Simulation summary

[r2SCAN ΔSCF] amorphous SiO2 between Ru(0001) electrodes with 1.1 more O per nm², added Ti atom (bonded to 4 O at 1.77 to 1.89 Å; 2.6 Å into the amorphous SiO2 from the electrode's outer plane) at Ti on Si's site (2.6 Å into the amorphous SiO2 from the electrode's outer plane) in a stack (remark: atoms' shifts narrowly missed their lab check; one small model of the interface; a final state screened by an electron from the metal, up to 1 eV under the poorly screened one; the oxide's binding energies are probably too high): core-level Ti 2p3/2 binding energy (from the Fermi level, calibrated to one measured line) = 456.30 eV